Relaxed structures from a DFT study of Be on Ge's site in Ge4SeS3 (P-1)

They can include metastable forms and reference structures, such as a clean host or a free molecule. Learned potentials proposed many of the starting structures, and made any amorphous part.

A periodic cell (BeGe71S54Se18, charge -2), relaxed in r2SCAN+rVV10:
144
Lattice="6.8548 8.5378 -10.6638 6.9353 8.5062 10.6651 10.3842 -8.4173 -10.6642" pbc="T T T"
Ge 14.531 1.156 -17.366
Ge 14.35 -1.025 -14.655
Ge 16.488 1.815 -14.655
Ge 18.843 4.793 -14.666
Ge 13.038 4.744 -14.642
Se 13.223 2.2 -14.409
Se 18.984 2.265 -14.431
S 15.416 5.147 -14.36
S 21.228 5.109 -14.36
S 16.676 -0.568 -14.28
S 13.82 -0.51 -12.254
S 10.306 2.214 -12.26
S 16.097 2.329 -12.302
S 12.565 5.05 -12.284
S 18.361 5.117 -12.296
S 11.452 -3.467 -12.23
Ge 10.193 4.638 -11.993
Ge 15.971 4.731 -12.014
Ge 12.477 7.515 -11.97
Ge 18.317 7.529 -11.958
Ge 13.73 1.931 -11.923
Ge 11.396 -1.081 -11.83
Ge 15.687 -1.124 -10.742
Ge 10.454 -7.342 -9.427
Ge 12.713 -4.423 -9.422
Ge 9.356 -1.741 -9.396
Ge 11.69 1.11 -9.387
Ge 17.527 1.22 -9.407
Ge 8.146 3.956 -9.408
Ge 13.94 3.991 -9.443
Ge 19.72 4.047 -9.388
Ge 10.467 6.786 -9.368
Ge 16.254 6.819 -9.351
S 15.187 0.763 -9.299
Ge 22.025 6.832 -9.332
S 12.55 -2.107 -9.188
S 10.312 -4.957 -9.088
S 9.307 0.695 -9.093
S 11.564 3.544 -9.091
S 17.355 3.647 -9.085
S 8.081 6.368 -9.064
S 13.87 6.4 -9.084
S 19.641 6.449 -9.06
S 10.329 9.204 -9.089
S 16.117 9.242 -9.086
S 21.876 9.239 -9.074
S 12.252 0.647 -7.071
S 7.503 -4.985 -6.999
Se 15.506 -2.013 -7.013
S 6.429 0.659 -7.013
Se 14.435 3.513 -6.983
S 5.229 6.327 -6.967
S 10.997 6.362 -7.013
S 16.755 6.404 -6.988
Se 13.195 9.271 -6.994
Se 9.736 -2.086 -6.908
Ge 12.32 -1.783 -6.885
Ge 14.638 0.916 -6.884
Se 8.648 3.558 -6.932
Se 7.437 9.224 -6.933
Se 18.966 9.277 -6.924
Ge 9.875 -4.614 -6.718
Ge 6.522 -1.757 -6.745
Ge 8.801 1.018 -6.732
Ge 5.368 3.926 -6.656
Ge 11.158 3.959 -6.726
Ge 16.913 3.986 -6.721
Ge 7.608 6.699 -6.686
Ge 13.366 6.746 -6.729
Ge 19.125 6.754 -6.686
Ge 9.94 9.668 -6.72
Ge 15.686 9.67 -6.726
Ge 14.288 -1.04 -4.088
Ge 8.425 -0.987 -3.974
Ge 10.801 1.912 -3.963
Ge 16.646 1.915 -3.964
Ge 13.038 4.659 -3.971
Ge 15.466 7.548 -3.953
Ge 11.866 10.291 -3.96
Ge 14.22 13.198 -3.979
Ge 4.995 1.828 -3.866
Ge 7.182 4.646 -3.86
Ge 18.937 4.667 -3.937
Ge 9.622 7.568 -3.916
Ge 17.664 10.269 -3.949
Se 5.205 -0.742 -3.8
Se 10.945 -0.614 -3.765
S 13.177 2.258 -3.688
Se 9.74 5.039 -3.74
Se 15.551 5.019 -3.75
S 12.009 7.893 -3.655
Se 14.374 10.671 -3.745
S 16.593 13.533 -3.694
S 7.379 2.24 -3.647
S 19.009 2.255 -3.637
S 17.828 7.887 -3.584
Se 4.048 4.966 -3.478
S 13.823 -0.602 -1.668
Be 7.027 7.323 -1.707
S 2.272 -0.743 -1.598
S 8.017 -0.589 -1.608
S 10.303 2.227 -1.599
S 16.09 2.21 -1.606
S 12.634 5.055 -1.604
S 9.051 7.901 -1.568
S 14.927 7.87 -1.593
S 11.446 10.705 -1.595
S 13.732 13.508 -1.604
S 4.602 1.953 -1.54
S 6.957 5.158 -1.508
Ge 2.267 1.695 -1.265
Ge 7.903 1.824 -1.318
Ge 13.703 1.799 -1.342
Ge 10.239 4.645 -1.264
Ge 16.012 4.623 -1.256
Ge 12.537 7.47 -1.305
Ge 9.041 10.29 -1.267
Ge 14.87 10.282 -1.256
Ge 11.341 13.125 -1.327
Ge 13.697 15.919 -1.25
Ge 4.698 4.749 -0.592
Ge 5.832 1.129 1.149
Ge 11.631 1.139 1.24
Ge 10.402 6.821 1.217
Ge 13.95 3.939 1.297
Ge 8.195 4.006 1.263
Ge 12.812 9.607 1.31
S 5.801 3.566 1.538
S 11.555 3.545 1.583
S 8.039 6.402 1.616
S 13.859 6.355 1.564
S 10.426 9.232 1.61
S 12.71 12.025 1.624
S 2.904 3.518 3.622
S 8.678 3.527 3.633
Se 10.933 6.396 3.701
S 7.537 9.188 3.661
Se 9.8 12.057 3.773
Ge 11.049 3.88 3.948
Ge 5.239 3.974 3.986
Ge 7.566 6.764 4.007
Ge 9.904 9.512 3.988
Ge 9.622 7.4 6.683
Se 6.387 7.792 6.924

A periodic cell (BeGe31S24Se8), relaxed in HSE06:
64
Lattice="2.3529 -11.3034 -0.0003 -11.5463 -0.0593 -0.0006 -3.515 2.8268 -10.6645" pbc="T T T"
Ge -6.853 -7.405 -9.398
Ge -1.115 -7.402 -9.398
Ge -10.314 -4.634 -9.355
Ge -8.046 -1.762 -9.415
Ge -2.267 -1.75 -9.416
Ge -11.473 1.025 -9.367
Ge -5.708 1.066 -9.354
Ge -4.539 -4.608 -9.338
S -9.219 -7.856 -9.072
S -12.704 -5.044 -9.059
S -10.415 -2.212 -9.074
S -4.636 -2.191 -9.074
S -13.861 0.609 -9.075
S -8.097 0.658 -9.073
S -3.467 -7.833 -9.034
S -6.939 -4.988 -9.03
S -9.788 -5.031 -7.006
S -4.001 -5.005 -6.999
S -10.944 0.617 -7.021
S -5.167 0.642 -7.017
Se -6.372 -7.791 -6.918
Se -0.578 -7.776 -6.92
Se -7.548 -2.128 -6.928
Se -1.765 -2.119 -6.931
Ge -9.617 -7.429 -6.71
Ge -3.859 -7.405 -6.682
Ge -7.421 -4.653 -6.682
Ge -1.631 -4.646 -6.703
Ge -10.799 -1.78 -6.712
Ge -5.033 -1.754 -6.712
Ge -8.575 0.987 -6.714
Ge -2.794 1.001 -6.715
Ge -9.878 -9.534 -3.975
Ge -3.077 -1.152 -3.973
Ge -4.158 -9.515 -3.947
Ge -7.708 -6.765 -3.921
Ge -1.915 -6.734 -3.926
Ge -11.094 -3.879 -3.95
Ge -5.317 -3.85 -3.931
Ge -8.874 -1.121 -3.948
Se -10.959 -6.41 -3.74
Se -5.2 -6.37 -3.711
Se -12.118 -0.768 -3.75
Se -6.362 -0.726 -3.739
S -7.533 -9.164 -3.617
S -1.79 -9.133 -3.62
S -8.722 -3.517 -3.639
S -2.931 -3.528 -3.623
Be -0.792 -9.923 -2.061
S -4.631 -9.169 -1.597
S 1.051 -9.173 -1.617
S -8.124 -6.346 -1.572
S -2.305 -6.322 -1.566
S -5.798 -3.48 -1.582
S -0.014 -3.499 -1.588
S -9.253 -0.695 -1.586
S -3.466 -0.582 -1.608
Ge -7 -9.581 -1.269
Ge 1.026 -6.743 -1.262
Ge -8.192 -3.915 -1.289
Ge -2.404 -3.908 -1.274
Ge -11.627 -1.135 -1.253
Ge -5.841 -1.039 -1.263
Ge -4.677 -6.754 -1.237

A periodic cell (BeGe31S24Se8, charge -2), relaxed in HSE06:
64
Lattice="2.3529 -11.3034 -0.0003 -11.5463 -0.0593 -0.0006 -3.515 2.8268 -10.6645" pbc="T T T"
Ge -6.263 -6.989 -10.649
Ge -1.154 -7.434 -9.368
Ge -10.283 -4.69 -9.369
Ge -4.438 -4.58 -9.441
Ge -8.038 -1.78 -9.442
Ge -2.296 -1.705 -9.419
Ge -11.589 1.11 -9.408
Ge -5.768 1.076 -9.366
S -6.763 -5.011 -9.297
S -9.448 -7.888 -9.193
S -12.669 -5.065 -9.064
S -10.394 -2.262 -9.089
S -4.636 -2.141 -9.089
S -13.969 0.611 -9.061
S -8.141 0.624 -9.098
S -3.557 -7.83 -9.03
S -9.679 -5.131 -7.078
S -11.002 0.631 -7.055
S -4 -5.021 -7.03
Se -7.522 -2.266 -6.985
S -5.266 0.632 -7.012
Se -6.434 -7.811 -6.881
Se -0.681 -7.762 -6.889
Ge -9.632 -7.558 -6.892
Ge -7.289 -4.85 -6.907
Se -1.768 -2.125 -6.945
Ge -3.962 -7.441 -6.658
Ge -1.65 -4.663 -6.715
Ge -5.053 -1.769 -6.74
Ge -10.815 -1.746 -6.745
Ge -8.646 1.031 -6.7
Ge -2.902 1.02 -6.702
Ge -7.615 -6.918 -4.065
Ge -4.101 -9.536 -3.954
Ge -1.936 -6.741 -3.962
Ge -11.07 -3.881 -3.955
Ge -9.9 -9.527 -3.892
Ge -5.357 -3.878 -3.919
Ge -8.84 -1.14 -3.944
Ge -3.163 -1.051 -3.918
Se -10.971 -6.402 -3.753
Se -5.14 -6.428 -3.748
S -2.986 -3.457 -3.663
Se -12.173 -0.756 -3.733
S -1.78 -9.119 -3.58
S -8.707 -3.544 -3.641
Se -6.353 -0.736 -3.635
S -7.518 -9.261 -3.548
Be -1.05 -9.667 -1.681
S -8.099 -6.414 -1.65
S -4.567 -9.126 -1.563
S 0.998 -9.142 -1.584
S -2.337 -6.234 -1.604
S -5.751 -3.672 -1.572
S -0.051 -3.48 -1.607
S -9.278 -0.745 -1.57
S -3.498 -0.541 -1.579
Ge -10.469 -6.802 -1.279
Ge -8.139 -4.021 -1.296
Ge -2.452 -3.842 -1.33
Ge -11.663 -1.131 -1.255
Ge -4.701 -6.631 -1.247
Ge -6.964 -9.656 -1.139
Ge -5.811 -1.085 -1.045

A periodic cell (BeGe31S24Se8, charge +2), relaxed in HSE06:
64
Lattice="2.3529 -11.3034 -0.0003 -11.5463 -0.0593 -0.0006 -3.515 2.8268 -10.6645" pbc="T T T"
S -3.525 -7.741 -9.463
Ge -1.15 -7.266 -9.521
Ge -5.717 1.063 -9.46
Ge -6.839 -7.35 -9.446
Ge -10.415 -4.575 -9.368
Ge -8.06 -1.752 -9.414
Ge -2.31 -1.733 -9.439
Ge -11.529 1.033 -9.424
Ge -4.601 -4.546 -9.338
S -9.254 -7.827 -9.206
S -12.804 -4.948 -9.082
S -7.021 -4.949 -9.1
S -10.442 -2.175 -9.087
S -4.673 -2.119 -9.079
S -13.882 0.649 -9.12
S -8.105 0.668 -9.078
Se -0.742 -7.708 -7.062
S -5.212 0.774 -7.09
S -9.875 -4.985 -7.037
Se -1.802 -2.059 -6.951
S -10.885 0.618 -6.973
Se -6.477 -7.759 -6.935
S -4.156 -4.816 -6.95
Se -7.569 -2.108 -6.939
Ge -9.793 -7.36 -6.821
Ge -2.862 1.099 -6.807
Ge -7.479 -4.64 -6.73
Ge -1.758 -4.576 -6.691
Ge -10.826 -1.836 -6.715
Ge -5.061 -1.649 -6.732
Ge -8.489 1.035 -6.742
Ge -4.16 -7.099 -6.134
Ge -9.455 -9.802 -4.636
Ge -4.701 -9.462 -3.961
Ge -7.697 -6.907 -3.987
Ge -11.204 -3.883 -3.993
Ge -5.35 -3.745 -4.045
Ge -8.891 -1.188 -3.956
Ge -3.032 -1.091 -3.947
Se -5.223 -6.289 -3.763
Se -12.022 -0.877 -3.843
Se -6.399 -0.588 -3.783
Se -11.038 -6.429 -3.735
S -8.799 -3.587 -3.708
S -2.965 -3.525 -3.722
S -7.253 -9.291 -3.629
Ge -1.825 -7.175 -3.534
S -0.934 -9.235 -2.497
S 1.069 -9.154 -1.966
S -5.857 -3.463 -1.689
S -4.457 -9.139 -1.599
S -8.093 -6.393 -1.649
S -0.084 -3.469 -1.621
S -3.353 -0.99 -1.54
S -9.15 -0.845 -1.542
S -2.333 -6.248 -1.435
Ge -8.232 -3.939 -1.374
Ge -10.446 -6.774 -1.259
Ge -2.505 -3.789 -1.331
Ge -11.56 -1.143 -1.304
Ge -5.803 -1.07 -1.289
Ge -4.644 -6.75 -1.144
Ge -6.772 -9.764 -0.979
Be -0.345 -10.47 -0.842

A periodic cell (BeGe31S24Se8), relaxed in DD-RSH-CAM:
64
Lattice="2.3529 -11.3034 -0.0003 -11.5463 -0.0593 -0.0006 -3.515 2.8268 -10.6645" pbc="T T T"
Ge -6.858 -7.407 -9.388
Ge -1.119 -7.404 -9.393
Ge -10.316 -4.632 -9.352
Ge -8.05 -1.765 -9.41
Ge -2.271 -1.751 -9.41
Ge -11.476 1.027 -9.364
Ge -5.71 1.068 -9.351
Ge -4.539 -4.604 -9.332
S -9.216 -7.86 -9.069
S -12.696 -5.052 -9.057
S -10.413 -2.215 -9.07
S -4.633 -2.194 -9.07
S -13.855 0.602 -9.076
S -8.091 0.649 -9.072
S -3.465 -7.837 -9.03
S -6.931 -4.995 -9.029
S -9.781 -5.034 -7.017
S -3.993 -5.007 -7.006
S -10.938 0.614 -7.032
S -5.161 0.64 -7.027
Se -6.365 -7.8 -6.923
Se -0.571 -7.784 -6.928
Se -7.541 -2.137 -6.936
Se -1.759 -2.126 -6.938
Ge -9.62 -7.425 -6.72
Ge -3.86 -7.4 -6.691
Ge -7.422 -4.655 -6.695
Ge -1.63 -4.646 -6.716
Ge -10.802 -1.777 -6.722
Ge -5.034 -1.75 -6.721
Ge -8.577 0.984 -6.727
Ge -2.796 0.999 -6.73
Ge -9.875 -9.533 -3.963
Ge -3.074 -1.156 -3.965
Ge -4.156 -9.514 -3.933
Ge -7.709 -6.768 -3.91
Ge -1.915 -6.736 -3.918
Ge -11.092 -3.877 -3.933
Ge -5.315 -3.849 -3.916
Ge -8.871 -1.125 -3.937
Se -10.967 -6.402 -3.732
Se -5.21 -6.363 -3.703
Se -12.122 -0.762 -3.744
Se -6.369 -0.719 -3.73
S -7.539 -9.16 -3.608
S -1.796 -9.127 -3.618
S -8.728 -3.514 -3.63
S -2.937 -3.525 -3.613
Be -0.794 -9.917 -2.065
S -4.635 -9.164 -1.597
S 1.048 -9.168 -1.621
S -8.132 -6.344 -1.574
S -2.308 -6.317 -1.569
S -5.803 -3.476 -1.582
S -0.02 -3.491 -1.586
S -9.257 -0.691 -1.589
S -3.466 -0.576 -1.614
Ge -6.997 -9.582 -1.274
Ge 1.027 -6.744 -1.268
Ge -8.19 -3.917 -1.293
Ge -2.401 -3.909 -1.277
Ge -11.624 -1.133 -1.259
Ge -5.833 -1.038 -1.267
Ge -4.674 -6.754 -1.243

A periodic cell (BeGe31S24Se8, charge -2), relaxed in DD-RSH-CAM:
64
Lattice="2.3529 -11.3034 -0.0003 -11.5463 -0.0593 -0.0006 -3.515 2.8268 -10.6645" pbc="T T T"
Ge -6.276 -6.98 -10.651
Ge -1.158 -7.436 -9.363
Ge -10.291 -4.694 -9.369
Ge -4.433 -4.575 -9.436
Ge -8.038 -1.781 -9.443
Ge -2.297 -1.707 -9.412
Ge -11.592 1.103 -9.408
Ge -5.766 1.078 -9.364
S -6.747 -5.005 -9.311
S -9.45 -7.907 -9.197
S -12.669 -5.074 -9.065
S -10.387 -2.271 -9.088
S -4.629 -2.144 -9.089
S -13.965 0.6 -9.059
S -8.131 0.62 -9.102
S -3.556 -7.833 -9.026
S -9.67 -5.148 -7.095
S -10.991 0.63 -7.068
S -3.994 -5.022 -7.037
Se -7.512 -2.282 -6.999
S -5.263 0.627 -7.021
Se -6.425 -7.818 -6.876
Se -0.681 -7.77 -6.896
Ge -9.637 -7.565 -6.908
Ge -7.289 -4.861 -6.929
Se -1.762 -2.132 -6.95
Ge -5.055 -1.766 -6.755
Ge -10.816 -1.742 -6.759
Ge -3.962 -7.439 -6.666
Ge -1.651 -4.666 -6.729
Ge -8.643 1.031 -6.72
Ge -2.909 1.018 -6.718
Ge -7.613 -6.918 -4.043
Ge -1.935 -6.737 -3.954
Ge -9.895 -9.528 -3.869
Ge -4.096 -9.533 -3.933
Ge -11.069 -3.88 -3.941
Ge -5.357 -3.879 -3.901
Ge -8.841 -1.14 -3.931
Ge -3.165 -1.05 -3.902
Se -10.979 -6.394 -3.748
Se -5.143 -6.425 -3.742
S -2.995 -3.45 -3.651
Se -12.182 -0.749 -3.722
S -1.785 -9.109 -3.578
S -8.714 -3.539 -3.633
Se -6.359 -0.729 -3.623
S -7.52 -9.256 -3.532
Be -1.058 -9.658 -1.682
S -8.109 -6.409 -1.654
S -4.56 -9.12 -1.552
S 0.988 -9.131 -1.58
S -2.34 -6.225 -1.61
S -5.759 -3.67 -1.567
S -0.057 -3.473 -1.608
S -9.287 -0.742 -1.571
S -3.5 -0.532 -1.576
Ge -10.473 -6.798 -1.284
Ge -8.139 -4.023 -1.301
Ge -2.449 -3.842 -1.332
Ge -11.663 -1.131 -1.257
Ge -4.694 -6.627 -1.25
Ge -6.957 -9.658 -1.138
Ge -5.803 -1.082 -1.055

A periodic cell (BeGe31S24Se8, charge +2), relaxed in DD-RSH-CAM:
64
Lattice="2.3529 -11.3034 -0.0003 -11.5463 -0.0593 -0.0006 -3.515 2.8268 -10.6645" pbc="T T T"
S -3.514 -7.74 -9.474
Ge -1.148 -7.26 -9.525
Ge -5.728 1.063 -9.466
Ge -6.847 -7.356 -9.432
Ge -10.416 -4.568 -9.359
Ge -8.072 -1.757 -9.4
Ge -2.313 -1.738 -9.433
Ge -11.525 1.03 -9.412
Ge -4.599 -4.542 -9.326
S -9.255 -7.834 -9.199
S -7.013 -4.959 -9.1
S -12.799 -4.947 -9.085
S -10.447 -2.174 -9.081
S -4.672 -2.123 -9.076
S -13.875 0.638 -9.123
S -8.108 0.656 -9.077
Se -0.738 -7.716 -7.082
S -5.208 0.762 -7.111
S -9.873 -4.992 -7.042
Se -1.799 -2.068 -6.958
S -10.885 0.621 -6.973
Se -6.469 -7.758 -6.937
S -4.158 -4.82 -6.946
Se -7.565 -2.119 -6.943
Ge -9.799 -7.362 -6.833
Ge -2.866 1.095 -6.825
Ge -7.485 -4.643 -6.748
Ge -1.76 -4.58 -6.709
Ge -10.83 -1.83 -6.718
Ge -5.066 -1.65 -6.742
Ge -8.492 1.034 -6.748
Ge -4.163 -7.095 -6.13
Ge -9.456 -9.801 -4.617
Ge -4.714 -9.461 -3.955
Ge -7.696 -6.908 -3.985
Ge -11.199 -3.883 -3.976
Ge -5.346 -3.741 -4.036
Ge -8.889 -1.188 -3.938
Ge -3.031 -1.095 -3.933
Se -5.227 -6.287 -3.759
Se -12.019 -0.877 -3.839
Se -6.415 -0.575 -3.776
Se -11.049 -6.423 -3.72
S -8.809 -3.576 -3.702
S -2.969 -3.518 -3.712
S -7.261 -9.289 -3.621
Ge -1.82 -7.176 -3.522
S -0.921 -9.227 -2.495
S 1.073 -9.153 -1.976
S -8.079 -6.377 -1.655
S -5.856 -3.466 -1.69
S -4.457 -9.136 -1.605
S -0.087 -3.463 -1.619
S -3.353 -0.985 -1.536
S -9.162 -0.833 -1.539
S -2.337 -6.242 -1.437
Ge -8.226 -3.932 -1.385
Ge -10.424 -6.778 -1.269
Ge -2.501 -3.787 -1.332
Ge -11.562 -1.145 -1.307
Ge -5.799 -1.08 -1.301
Ge -4.643 -6.747 -1.16
Ge -6.768 -9.76 -0.984
Be -0.336 -10.468 -0.845
